Calculated properties

wurtzite GaN in P63mc, Si on Ga's site next to a vacancy of Ga, charge +1, spin 3/2, about C1 symmetry, nucleus: Ga with 4 N at 1.92 to 1.98 Å, 4.75 Å from the atom with the most spin / DD-PBE0 on HSE06 geometries (remark: a state with opposed spins is lower; the ground state is unsure) / quadrupole coupling eQVzz/h of ⁶⁹Ga -15.3 MHz / net spin on the atom (in its Voronoi cell) -0.006 electrons